Simulation summary

We ran r2SCAN-D4//PBE0-D3(BJ) on the gas-phase reaction GaH2(OEt) → GaH(OEt) + H (remark: not checked against measurements) and found that its bond dissociation enthalpy, ΔH_298 is 320.3 kJ mol⁻¹.

When an O atom (bonded to 1 In and 2 Ga; 2.72 Å from the defect) at an O vacancy holding one H (charge -1; as H on metal; the missing O was bonded to 2 In, 1 Ga and 1 Zn; nearest metals Zn at 1.9 Å, Ga at 2.0 Å, In at 2.6 Å, In at 2.8 Å and Ga at 3.2 Å) in low-density a-InGaZnO4 (ρ = 5.53 g/cm³) is calculated with r2SCAN (remark: not checked against measurements; a learned potential made the glass; metals trap two of the electrons, and in HSE06 such forms are almost never as stable as charge +1; without the cell's charged background, about 0.2 eV higher per unit of positive charge; with the core hole its sign may differ), the initial-state O 1s core-level binding energy shift relative to the O average in the defect-free film is 0.60 eV and the initial-state ΔBE(O 1s) vs. the same atom without the defect is 0.11 eV.

When amorphous gallium zinc oxide (1:5 Ga:Zn) with one O replaced by F (3-fold O site, pre-defect distances 1.88/1.90 Å to Zn and 1.98 Å to Ga) is calculated with HSE06 (remark: a learned potential made the glass; not checked against measurements; one site in one model), the ΔE_rxn of O vacancy filling (½F2 reference, charge 0 → +1, EF = EC, negative when favored) is -4.01 eV and the ΔE_rxn of O vacancy filling (½F2 reference, charge +2 → +1, EF = EC, negative when favored) is -4.72 eV.

We ran RPBE//r2SCAN+rVV10 on the reaction F(g) → F(surface) on clean C(100)-(2×1) surface of diamond, with symmetric dimers, after uptake of 15.8 F atoms/nm² (lateral cell area of 1.01 nm²) (remark: r2SCAN+rVV10 missed its lab check on metals; r2SCAN+rVV10's magnetism here may be an artefact) and found that its mean energy of reaction for building up this coverage from zero is -4.22 eV.

We ran r2SCAN+rVV10 on an isolated slab with 12 metal-atom layers built from bulk P21/c HfO2 in the (011) orientation (uncovered surfaces) (remark: the same calculation in HSE06 missed its lab check; the k-mesh can miss a band edge) and found that its ionisation potential from the bulk valence band maximum averaged over the two faces is 6.36 eV.

When the zirconium-hydrogen pair (Zr_Si–H_i) in alpha-quartz SiO2 (charge -1, C1 symmetry, atom: the defect's H, with 1 Si, 1 Zr and 1 O as neighbours) is calculated with r2SCAN, the on-site force constant along the stiffest axis (all other atoms fixed) is 9.53 eV/Å², the middle eigenvalue of the on-site force-constant matrix with all other atoms held fixed is 6.79 eV/Å², the self-force constant along the softest principal axis with the rest of the lattice frozen is 3.65 eV/Å² and the harmonic ZPE(H) − ZPE(D) is 71 meV.

We ran RPBE ΔSCF on r2SCAN+rVV10 geometries on an O atom (bonded to 2 Al and 2 Ru of the surface) of reacted NO (split into N (on Al and Ru) and O (on Al and Ru)) on bare, unpassivated (110) RuAl (coverage = 1.00/nm2) (remark: its lab check passed, but had no case like this; other products may be lower) and found that its O 1s BE (vs. EF, one-point calibration to experiment) is 529.61 eV.

We ran rev-vdW-DF2 on ScBr3 on the mixed aluminum/scandium-terminated Al3Sc (111) surface (remark: this method missed its lab check) and found that its adsorption energy E_ads (negative = bound) is -3.21 eV and its E_f [reference phases: Sc(s), HBr(g), H2(g)] is -7.59 eV.

We ran HSE06 ΔSCF on an N atom (bonded to 1 Si at 1.70 Å and 2 Hf at 2.04 to 2.05 Å; 0.2 Å into the amorphous SiO2 from the SiO2/HfO2 interface nearest the channel's lower face) in a stack of film of HfO2 on nitrided-SiO2/Si(001) (remark: atoms' shifts narrowly missed their lab check; one small model of the interface) and found that its N 1s core-electron binding energy (CEBE) from the Si VBM, anchored to one measured line is 395.89 eV.

When a phosphorus atom occupying an aluminum lattice site in AlSb [F-43m] (zero net charge) is calculated with r2SCAN, the separation between the phosphorus atom and each of its 3 nearest antimony atoms is 2.72 Å, the P–Sb stretching force constant for the 3 nearest Sb neighbors is 2.9 eV/Å², the P–Sb distance (4th nearest Sb atom) is 2.74 Å and the P–Sb stretching force constant for the 4th nearest Sb atom is 2.7 eV/Å².

When the cobalt interstitial in ZrN [Fm-3m] is calculated with optB86b-vdW on r2SCAN geometries (remark: not checked against measurements), the heat of solution of Co from bulk cobalt is 5.80 eV.

We ran HSE06 on the copper interstitial in diamond-cubic Ge (charge state +1) (remark: rough, as it relaxed to another structure than r2SCAN's; that move may be an artifact of one k-point) and found that its minimum copper–germanium separation r_min is 2.51 Å, its d(Cu–Ge) for the 2nd–4th nearest Ge atoms is 2.54 Å, its distance from Cu to each of its 5th through 7th closest Ge neighbors is 2.84 Å and its distance from Cu to each of its 8th through 10th closest Ge neighbors is 2.89 Å.

When wurtzite AlN alloyed with In and Gd at 16.7% and 16.7% of the cation sites, respectively (fully relaxed, single Al32In8Gd8N48 SQS) is calculated with PBEsol, the c-axis longitudinal acoustic velocity with piezoelectric stiffening is 7.39 km s⁻¹.

We ran harmonic transition-state theory on RPBE//rev-vdW-DF2 on TaNF2(a) + H(a) → TaNF(a) + HF(a) on an ε-TaN(10-11) slab terminated by N atoms (remark: the saddle is only one stage's, and another may be higher; freeing the products takes more than this barrier; DFT didn't follow the whole path; a reactant or product has no intact minimum) and found that its log10 of the forward rate constant in s⁻¹ at 200 °C, per site at unit coverages is -15.5, its log10 of the forward rate constant in s⁻¹ at 300 °C, per site at unit coverages is -10.2 and its log10 of the forward rate constant in s⁻¹ at 400 °C, per site at unit coverages is -6.5.

When the aqueous cleavage of the Sn-O bond of Sn(OH)3-OSn(OH)3 (a cluster model of SnO2) by HF (3 further explicit waters, etchant at 1 mol/L, a path on which the metal first binds the new group) is calculated with r2SCAN-D4/SMD//B3LYP-D4 (remark: this method missed its lab check; the metal has fewer neighbors than in many solids, so may react far more easily than its film; the metal may hold too few waters; ωB97M-V's barriers on metals are below measured ones; forms with a further bridge, which can be much lower, were left out), the Gibbs energy of activation at 25 °C taken as the largest increase from the reactants or any preceding minimum is 48.4 kJ mol⁻¹ and the log10 of the per-bond transition state theory rate in s⁻¹ at 25 °C in 1 M etchant is 4.3.

We ran transition-state theory on r2SCAN+rVV10 on the reaction HfCp(NMe2)3 → Hf(C5H5)(NMe2)2* + NMe2* (HfCp(NMe2)3 = (cyclopentadienyl)tris(dimethylamido)hafnium) at a full inhibitor layer of 3-hexyne (bound by hexyne → C6H9* + ½ H2; 3.4 per nm²) on clean W(110) (1.48 nm² periodic slab, gas held at 10 Pa) (remark: not checked against measurements; from a constrained structure, not a true saddle; the inhibitors move aside, over an unknown barrier; with estimated vibrations) and found that its log10 of the forward prefactor in s⁻¹ at 250 °C, with the adsorbed state as the initial state is 8.2 and its log10 of the forward rate constant from the adsorbed state (s⁻¹) at 250 °C is -37.1.